Calculated properties

* otherwise H-covered Si(001)-2×1 with unrebonded SB steps, reaction SiH2(g) → SiH2* (addition to dangling bonds; the Si atom bridges the two sites) at two neighbouring atoms of a step's edge (bare Si and bare Si), 4.73 nm² cell: rev-vdW-DF2//r2SCAN+rVV10 (remark: not checked against measurements; a structure isn't fully relaxed; its electronic state is in doubt; one of the step's bonds has already formed) reactant adsorption energy (negative if bound) -2.52 eV
* α-cristobalite SiO2(101) with 4.9 single Si-OH groups per nm², reaction O-H* + SiMe3Cl → O-SiMe3* + HCl (first ligand exchange), 1.63 nm² supercell: r2SCAN+rVV10 (remark: not checked against measurements) reactant adsorption energy (negative if bound) -0.56 eV, E(separated products) − E(separated reactants) -0.24 eV, ΔE_rxn from the separated reactants to the separated products, at the most favourable site found -0.30 eV, E_rxn with the gaseous product still adsorbed, relative to the separated reactants -0.56 eV, energy needed to release the adsorbed product into the gas phase 0.32 eV